When O<sub>9</sub>P<sub>3</sub>Te (Cc) is calculated with r²SCAN, the convex hull distance ΔE<sub>hull</sub> is 69 meV atom⁻¹, the crystal binding energy relative to isolated atoms is 4.81 eV per atom, the theoretical density is 3.35 g/cm3 and the formation energy with SOC is -1.883 eV per atom. We ran r²SCAN on Ba<sub>2</sub>O<sub>6</sub>SbZn (R-3m) and found that its electron effective mass for density of states calculations is 8.7 m0, its effective DOS N<sub>c</sub> (T = 300 K) is 6.5e+20 cm⁻³, its CB1–CB2 separation within the CBM spin channel is 0.01 eV, its effective mass of holes is 3.5 m0, its m*<sub>DOS</sub>,h is 6.3 m0 and its N<sub>v</sub> at room temperature is 4e+20 cm⁻³. When Ge<sub>2</sub>Ni<sub>2</sub>Sm (I4/mmm) is calculated with r²SCAN (remark: 4f levels left out), the calculated E<sub>g</sub> is 0.00 eV. We ran r2SCAN+rVV10 on Ce<sub>3</sub>S<sub>8</sub>ScTl<sub>4</sub> (R-3m) and found that its conduction-band effective mass is 1.80 m0. We ran r2SCAN shifted to the HSE06 gap on AgRhS<sub>2</sub> (P2<sub>1</sub>/m) and found that its calculated onset energy in excess of the band gap E<sub>g</sub> is 0.31 eV, its E<sub>onset</sub> (direct absorption, α = 10/μm) is 2.13 eV, its direct optical absorption coefficient α at λ = 589 nm is 9.3 per μm and its photovoltaic efficiency limit of a 0.5 μm film from direct optical transitions is 19.0 %. When Cu3In2GaSe6 (C2) is calculated with r²SCAN, the V<sub>zz</sub>(Ga) is 0.30 ×10²¹ V/m², the (V<sub>xx</sub> − V<sub>yy</sub>)/V<sub>zz</sub> at the Ga site is 0.67, the Ga NQCC (absolute value) is 1.25 MHz and the highest ν<sub>NQR</sub>(Ga) is 0.669 MHz. We ran r2SCAN+U on CuF<sub>6</sub>PbRb<sub>2</sub> (I4/m) and found that its closest Cu–F contact distance is 1.93 Å, its closest Pb–F contact distance is 2.39 Å and its closest Rb–F contact distance is 2.93 Å. We ran r2SCAN + spin-orbit coupling on ordered Mg<sub>0.5</sub>Zn<sub>0.5</sub>O (I-42d) and found that its spin-orbit-induced spin splitting in the valence band is 0.00 meV and its spin-splitting energy ΔE (CB) is 0.00 meV.